Q: What does r2SCAN with HSE06 band edges give for a missing Bi atom in Bi1 O7 Y3 in P-1, No. 2 (Wyckoff position 1b at (0, 0, 0.5))?
A: The (3+/2+) charge transition level above the VBM is 0.77 eV, the (3+/2+) charge transition level below the CBM is 2.28 eV, the (1−/2−) charge transition level above the VBM is 1.67 eV, the (1−/2−) charge transition level below the CBM is 1.38 eV, the (2−/5−) charge transition level above the VBM is 2.17 eV and the (2−/5−) charge transition level below the CBM is 0.88 eV.